First-principles data

r2SCAN meta-GGA predicts that MgAgAlSe3 [Cm] (-2% uniaxial strain along [010]) has a cell volume per atom of 25.0 A^3/atom.

HSE06 hybrid DFT gives orthorhombic PdO₂F [C222₁, #20] (in the unit cell of NiO₂F) an electronic DOS in a window of about ±0.2 eV centered on the Fermi energy of 0.258 states/eV per atom.